Computed values

HSE06+D3(BJ) predicts that NbSe2 (P63/mmc) has a DOS within ~0.4 eV of E_F of 0.479 states/eV per atom.
r2SCAN gives the Co2PtNi3(0001) surface (R-3m) (12.4 Å thin film) a work function of 4.81 eV.
LDA predicts that the WPt5(10-10) surface (R32) (5.5 Å thin film) has a work function of 5.19 eV.
PET-OMat-S (machine-learned potential) gives SrCuFe2F8 (Cmmm) (remark: doubtful: it relaxed to a cell whose proportions differ from the given one's by over 8%) a mean atomic volume of 14.3 A^3/atom.
r2SCAN predicts that a substitutional Br impurity at the S site (BrS) in stannite-type Ag2ZnSnS4 (1/16 substitution) has a calculated largest energy gap near the Fermi level of 0.249 eV and a calculated E_LUMO − E_HOMO of 0.000 eV.
LDA predicts that the In5PAs4(100) surface (I4/mmm) (7.9 Å thin film) has a work function of 5.01 eV.
PBEsol gives the Au2Cu3(0001) surface (R-3m) (7.1 Å thin film) (remark: doubtful) a work function of 4.82 eV.
AM05 predicts that the β-ZrSi(100) surface (7.5 Å thin film) (remark: doubtful: it includes the strain energy of another functional's geometry) has a surface energy σ of 2.59 J/m^2.
HSE06 predicts that Ba3ZrRu2O9 (P63/mmc) has a DOS within ~0.4 eV of E_F of 0.328 states/eV per atom.
HSE06 gives FrZnBi (P-6m2) (remark: doubtful: it includes the strain energy of another functional's geometry) a formation energy from the elements of -0.31 eV/atom.
HSE06 predicts that Ag3TeSe3Br (R3m) has a calculated largest energy gap near the Fermi level of 1.831 eV and a calculated E_LUMO − E_HOMO of 1.831 eV.
LDA gives ZrIr5P (P4/mmm) a DOS within ~0.4 eV of E_F of 0.612 states/eV per atom.
BEEF-vdW predicts that V5Cu (Cmmm) has a DOS within ~0.2 eV of E_F of 1.217 states/eV per atom.
optB88-vdW predicts that a substitutional Cd impurity at the In site (CdIn) (site 3 of 3) in Sr2AuIn3 (Cm) (1/12 substitution) (remark: doubtful: it includes the strain energy of another functional's geometry) has an energy of substitution of 0.15 eV.
HISS gives In7GaSe5S3 (Pm) a calculated direct band gap of 1.729 eV and a reciprocal of the direction-averaged inverse hole effective mass of 0.334 m₀.
HISS gives an atomically thin sheet of NaAlP2Se6 an electron affinity χ of 3.47 eV.
HSE06 predicts that Ga5P2AsSb2 (C2) has a calculated largest energy gap near the Fermi level of 0.915 eV and a calculated E_LUMO − E_HOMO of 0.915 eV.
PBEsol predicts that a neutral B vacancy (7-fold site) in VB3 (C2/m) (24-atom cell) has a DOS within ~0.4 eV of E_F of 0.283 states/eV per atom.
rVV10 gives a neutral Br vacancy (VBr) in PH4Br (P4/nmm) (vs. pure elements, 48 atoms/cell) a ΔE_f of 4.00 eV.
r2SCAN+SOC gives the MgPtAs(110) surface (F-43m) (12.8 Å thin film) (remark: doubtful: it includes the strain energy of another functional's geometry) a surface energy σ of 0.94 J/m^2.
PBEsol predicts that the BaZnCl4(001) surface (Pbcn) (10.2 Å thin film) has an electron affinity χ of 2.89 eV.
r2SCAN predicts that TiNi2Si6 (C2/m) has a DOS within ~0.4 eV of E_F of 0.388 states/eV per atom.
AM05 gives a neutral Sn vacancy (VSn) in Rh2PtSn (P4/mmm) (vs. pure elements, 32 atoms/cell) (remark: doubtful: it includes the strain energy of another functional's geometry) a ΔE_f of 4.25 eV.
PBEsol gives a substitutional Cr impurity at the Ru site (CrRu) (site 1 of 2) in PbSnRu2O6 (R3) (1/6 substitution) a DOS within ~0.4 eV of E_F of 0.604 states/eV per atom, a DOS spin polarization near E_F of 19.27 %, a cell spin magnetic moment of 0.314 Bohr magnetons and a maximum site-projected spin moment of 2.108 Bohr magnetons.
SG4 predicts that a neutral Ti vacancy (VTi) in TiZrCN (R3m) (28-atom host supercell) has a DOS within ~0.4 eV of E_F of 0.216 states/eV per atom.
HSEsol predicts that neutral As on the Al site (AsAl) (4-fold site) in In3AlN2As2 (Pm) (32-atom host supercell) has a DOS within ~0.4 eV of E_F of 0.050 states/eV per atom.
r2SCAN predicts that SrRu2Ge2 (I4/mmm) has a lattice parameter a of 4.323 Å and a lattice parameter c of 10.32 Å.
PBEsol gives Y substituting for Ca in CaCl2 (P42/mnm) (1 in 8) a cell spin magnetic moment of 1 Bohr magnetons and a maximum site-projected spin moment of 0.402 Bohr magnetons.
HSE06 gives the LaYSbO2(100) surface (I4mm) (9.8 Å thin film) a DOS within ~0.2 eV of E_F of 0.153 states/eV per atom.
SCAN+rVV10 predicts that a (10-10)-oriented film of Ca2Ag (around 7 angstroms thick, outermost calcium swapped out for strontium) has a DOS within ~0.2 eV of E_F of 0.845 states/eV per atom.
WC gives the Li5CuO4(100) surface (C2/m) (8.9 Å thin film) an electron affinity χ of 4.47 eV.
r2SCAN gives AgIn2Te3I (Cm) a lattice parameter a of 14.86 Å, a unit cell dimension b of 4.474 Å, a lattice parameter c of 8.001 Å and a conventional unit-cell parameter β of 99.46 degrees.